{"formula": "Sn3TiO8", "sg": "Immm", "case": "ε_biax = +2% in the (001) plane", "xc": "r2SCAN", "direction-averaged hole mass m_h (harmonic mean) [m0]": 1.605, "mean biaxial stress (tension positive) [GPa]": 10.19}
{"formula": "Sr2Cu2CdGe3", "sg": "Amm2", "xc": "HSE06", "theoretical bandgap [eV]": 0.00}
{"formula": "Ga2In", "sg": "I4/mmm", "xc": "HSE06", "remark": "doubtful: it relaxed to a cell whose proportions differ from the given one's by over 8%", "DOS within ~0.2 eV of E_F [states/eV per atom]": 0.384, "Fermi-surface average of v_F [10⁵ m/s]": 14.13, "C11 [GPa]": 35.88, "C12 [GPa]": 57.27, "C13 [GPa]": 49.13, "C33 [GPa]": 52.60}
{"formula": "Ti3Pd2PtGe2Si", "sg": "Amm2", "xc": "PBEsol", "reflectivity at 589 nm [%]": 47.30, "optical constant n at 589 nm": 3.727, "589 nm extinction coefficient": 2.438, "optical constant n at 193 nm": 1.639, "193 nm extinction coefficient": 2.132}
{"formula": "Al4CuAg2Ir", "sg": "P3m1", "xc": "r2SCAN", "length of lattice vector a [Å]": 4.225, "c-axis length [Å]": 8.124, "ρ [g/cm3]": 7.661, "average nearest-neighbor distance ⟨d_NN⟩ [Å]": 2.548, "minimum distance from Cu to its nearest neighbors [Å]": 2.439, "longest Cu bond length in the first coordination shell [Å]": 2.873}
{"formula": "MnGe4S5", "sg": "I4", "xc": "r2SCAN", "remark": "not the ground state; doubtful", "electron effective mass [m0]": 0.35}
{"formula": "TiNiSi2", "sg": "Pmn21", "xc": "BEEF-vdW", "formation enthalpy [eV atom⁻¹]": -0.52}
{"formula": "Mn3Si", "sg": "Pm-3n", "xc": "LDA", "magnetic moment per atom [μB per atom]": 0.33}
{"formula": "Fe4MnV", "sg": "F-43m", "xc": "r2SCAN", "remark": "doubtful", "formation enthalpy [eV atom⁻¹]": -0.04}
{"formula": "Au3Co3Fe", "sg": "Cm", "case": "uniaxial strain ∥ [100]: +1.5%", "xc": "PBEsol", "magnetic moment per atom [μB per atom]": 1.12}
{"formula": "MnPdSrGe2", "sg": "I-4m2", "xc": "MACE-MPA-0 (machine-learned potential)", "atomic volume [Å3/atom]": 20.1}
{"formula": "NaIn2I3", "sg": "Immm", "xc": "HSE06", "length of lattice vector a [Å]": 4.777, "unit cell dimension b [Å]": 6.904, "c-axis length [Å]": 14.78, "ρ [g/cm3]": 4.316, "average nearest-neighbor distance ⟨d_NN⟩ [Å]": 3.348}
{"formula": "Mg4Ge3Se5Te2", "sg": "R3m", "xc": "PBEsol", "formation enthalpy [eV atom⁻¹]": -0.70}
{"formula": "Bi2Hf6As", "sg": "P-62m", "case": "using the Hf6Sb2As cell parameters", "xc": "PBEsol", "C33 [GPa]": 186.1, "C44 [GPa]": 72.20, "ν (Hill average)": 0.337, "longitudinal wave velocity of the polycrystalline aggregate [km s⁻¹]": 3.890, "transverse wave speed c_T in a polycrystalline solid [km s⁻¹]": 1.929, "Debye temperature Θ_D from the average sound velocity [K]": 236.0}
{"formula": "AlB2-type niobium diboride", "xc": "AM05", "reflectivity at 589 nm [%]": 72.00, "optical constant n at 589 nm": 1.991, "589 nm extinction coefficient": 4.415, "optical constant n at 193 nm": 2.470, "193 nm extinction coefficient": 2.196}
{"formula": "Bi2Sr2O7", "sg": "C2/m", "case": "using the Sr2V2O7 cell parameters", "xc": "HSE06", "theoretical bandgap [eV]": 2.50}
{"formula": "Al3GaSc3N7", "sg": "R3m", "xc": "PBEsol", "electron effective mass [m0]": 0.43}
{"formula": "Pt3PdSi4", "sg": "Cm", "xc": "LDA", "remark": "doubtful: it includes the strain energy of another functional's geometry", "energy relative to the ordered Pm structure [meV/atom]": 1.335}
{"formula": "rutile SnO2", "sg": "P42/mnm", "xc": "DD-r2SCANH", "theoretical min. direct gap [eV]": 3.857, "expt.": "band gap = 3.7 eV (rutile, 0 K)"}
{"formula": "Sn4Cu3Co", "sg": "P-3m1", "xc": "r2SCAN+rVV10", "theoretical bandgap [eV]": 0.00}
{"formula": "ordered Cd0.4Hg0.4Zn0.2Se0.6S0.4", "sg": "Cm", "case": "ε_biax = +2% in the (100) plane", "xc": "Stillinger-Weber (force field)", "strain energy [meV/atom]": 6.738, "mean biaxial stress (tension positive) [GPa]": 2.079}
{"formula": "Co8Fe", "sg": "I4/mmm", "case": "under uniaxial strain of +2% in the [100] direction, other dimensions fixed", "xc": "PBEsol", "theoretical bandgap [eV]": 0.00}
{"formula": "LaAl2Si2", "sg": "P-3m1", "xc": "PBEsol", "C33 [GPa]": 133.7, "C44 [GPa]": 48.87, "ν (Hill average)": 0.281, "longitudinal wave velocity of the polycrystalline aggregate [km s⁻¹]": 5.834, "transverse wave speed c_T in a polycrystalline solid [km s⁻¹]": 3.220, "Debye temperature Θ_D from the average sound velocity [K]": 385.2}
{"formula": "C18H4I4N4S4", "sg": "P-1", "xc": "SCAN0", "theoretical min. direct gap [eV]": 3.111}